Calculated properties

## CoPd2Ge [I4/mmm, tetragonal]
r2SCAN results
formation energy from the elements: -0.16 eV per atom

## TiScO3 [R-3, rhombohedral]
r2SCAN results
formation energy from the elements: -3.45 eV per atom